Calculated properties

chalcopyrite magnesium silicon phosphide in I-42d, Ca dopant on a Mg site (Ca<sub>Mg</sub>), on 1 of 10 sublattice sites / DFT-LDA / theoretical widest gap in the density of states around E<sub>F</sub> 1.312 eV / theoretical E<sub>gap</sub> (HOMO-LUMO) 1.312 eV [expt.: undoped MgSiP2 (chalcopyrite, I-42d): band gap 2.03 eV]